Computed values

Task: estimate the HSE06 result for Cs2TlAlCl6 in Fm-3m (on the lattice of Cs2TlRhCl6).
Answer: calculated band gap 4.8 eV

Q: What does HSE06 give for Ga<sub>2</sub>Al<sub>2</sub>AsSb<sub>3</sub> in Pmm2, no. 25 (Pmm2 order)?
A: The calculated band gap is 0.9 eV.

Task: estimate the r2SCAN0 result for HfPd<sub>2</sub>O<sub>6</sub> in P-31m, no. 162.
Answer: calculated band gap 3.8 eV

Q: What does HSE06 give for Cd<sub>3</sub>HgZn<sub>4</sub>S<sub>8</sub> in R3m, no. 160?
A: The calculated band gap is 1.8 eV.

Q: What does r2SCANh give for C<sub>3</sub>Si in Pmma, no. 51 (+4.5% biaxial strain in the (001) plane, other dimensions held)?
A: The calculated band gap is 1.7 eV.

Task: estimate the GLLB-SC result for C<sub>18</sub>H<sub>12</sub>Br<sub>4</sub> in P-1, no. 2 (-1.2% biaxial strain in the (001) plane).
Answer: calculated band gap 2.3 eV

Q: What does OFR2 give for Hg3STe2 in P1?
A: The calculated band gap is 0.6 eV.

Task: estimate the PBEsol+DMFT result for Zr<sub>2</sub>PdAuGa<sub>2</sub> in P-3m1, no. 164 (P-3m1 order with 25% unlike pairs).
Answer: calculated band gap 0.0 eV

Task: estimate the LDA result for spinel cadmium indium oxide (at 12 GPa).
Answer: calculated band gap 1.2 eV

As measured, ScB12 (phase not stated) at ambient pressure has a band gap of 0 eV (a metal, no gap).
Q: What does WC give for cubic scandium dodecaboride (at 4.5 GPa)?
A: The calculated band gap is 0.0 eV.

Q: What does PBEsol give for Ti5Mo4Cu in P4/mmm?
A: The calculated band gap is 0.0 eV.

Q: What does HLE16 give for ZrTi2Pt2NiGe3 in P1 (P1 order with 56% unlike pairs)?
A: The calculated band gap is 0.6 eV.

Q: What does HSE06 give for Ni<sub>3</sub>Fe in Pmmm, no. 47?
A: The calculated band gap is 0.0 eV.

In the lab, Ni2Si (Pnma) shows a band gap of 0 eV (metallic, no gap).
Task: estimate the LAK result for θ-dinickel silicide.
Answer: calculated band gap 0.0 eV

Task: estimate the HSE06 result for BaCaMg4Sb4 in Cmmm.
Answer: calculated band gap 0.6 eV

Task: estimate the evGW0@r2SCAN result for Y<sub>3</sub>GaAl<sub>3</sub>P<sub>7</sub> in R3m, no. 160.
Answer: calculated band gap 2.0 eV